Simulation summary

HISS+SOC predicts that a (110) film of MgYAuCu (about 7 Å thick, with Ag for the outermost Au) has a calculated band gap of 0.00 eV.

SevenNet-l3i5 (machine-learned potential) gives the Ta-Fe-Ga compound Ta2Fe3Ga (#194) a volume of 13.6 Å³ per atom.

SCAN+rVV10 predicts that a (001) thin film of RbTiSe2 (rubidium titanium selenide) (~8 Å thick, indexed on the ordered crystal's axes, outermost Se replaced by S) has a largest spin moment on one atom of 0.856 μB.

r2SCAN gives the (11-20) surface of Pt-Ni-Ag-Al compound PtNiAgAl3 (#156) (5.8 Å thick film) a work function of 4.36 eV.

HSE06 gives neutral V_In (site 1 of 8) in In8N3Sb5 (#8) (48 atoms per supercell) a density of states within about 0.4 eV of the Fermi level of 0.219 states/eV per atom.

HSE06 gives the (110) surface of YScN2 (I41/amd) (6.6 Å film) an ionization energy of 3.56 eV.

HSEsol predicts that the (001) surface of Sr2IrN2 (strontium iridium nitride) (#139) (18.6 Å thick film) has a calculated band gap of 0.00 eV.

HSE06+D3 gives Ba5Pb3O8 (barium lead oxide) (#107) a volume of 19.7 Å³ per atom.

r2SCAN predicts that neutral V_Pd (site 4 of 5) in CrPd14Te (chromium palladium telluride) (#123) (32 atoms per supercell) has a density of states within about 0.4 eV of the Fermi level of 1.134 states/eV per atom, a spin polarisation near the Fermi level of 22.55 % and a largest spin moment on one atom of 3.521 μB.

HISS gives the (110) surface of Cs2NaTiF6 (Fm-3m) (9.3 Å film) a magnetic moment of 0.10 μB per atom.

r2SCAN gives Sb_Sn (8-fold site) in Ni-Cu-Sn-Bi compound Ni6Cu4Sn3Bi (#8) (1/9 substitution) (remark: doubtful: the cells may differ in a second way, such as a distortion that only some of them made, so their differences needn't come from the stated change) a lattice constant a of 8.425 Å, a lattice constant b of 3.883 Å, a lattice constant c of 12.90 Å, a mean distance from the doped site to its 8 nearest neighbours of 2.549 Å and a change in volume per atom of 1.342 %.

r2SCAN gives the Fe-Co-Pd-Pt compound FeCo4Pd3Pt2 (#47) a magnetic moment of 1.31 μB per atom.

HISS gives Cd substituting for Bi (8-fold site) in CaRhBi2 (P4/nmm) (1 in 16) a density of states within about 0.4 eV of the Fermi level of 0.447 states/eV per atom.

AM05+U gives Ag3VSe4 (P-43m) (remark: doubtful) an electron effective mass of 2.33 electron masses.

r2SCAN predicts that the (11-20) surface of Pd-Ni-Au-In compound PdNiAuIn2 (#156) (4.4 Å thick film) has a surface energy of 0.93 J/m².

HSE06 predicts that the (010) surface of Co2Pt2Cu (Imm2) (5.4 Å film) has a magnetic moment of 1.00 μB per atom.

HSE06 gives the Cd5S2Se3 (100) surface (#5) (18.9 Å thick film) an ionization energy of 6.34 eV.

HSE06 gives the (001) surface of PaCl4 (protactinium chloride) (#141) (13.1 Å thick film) a calculated band gap of 2.00 eV.

r2SCAN+D3(BJ) gives Hf2SnS2Se4 (Cm) a hole mass (harmonic mean over directions) of 0.293 m_e.

PBEsol gives the Ba-Au-In compound Ba8AuIn2 (#12) a lowest optical phonon at the zone centre (negative if imaginary) of 24.02 cm⁻¹.

PET-OMat-S (machine-learned potential) predicts that the (010) surface of TiRuSi (Pnma) (3.9 Å film) has a surface energy of 2.02 J/m².

r2SCAN predicts that Sc_Y in Y-Pd-Zn compound YPdZn (#157) (1/9 substitution) has a density of states within about 0.4 eV of the Fermi level of 0.630 states/eV per atom.

r2SCAN gives Zn_Ga (6-fold site) in Ni-Ga-Al compound Ni6Ga8Al (#148) (1/16 substitution) a lattice constant a of 6.957 Å, a lattice constant c of 14.54 Å, a mean distance from the doped site to its 6 nearest neighbours of 2.437 Å and a change in volume per atom of -0.073 %.

PBEsol predicts that neutral S_i in MnSnIn4S8 (manganese tin indium sulfide) (#160) (28-atom cell, chemical potentials of the pure elements) (remark: not the ground state) has a formation energy of 0.57 eV.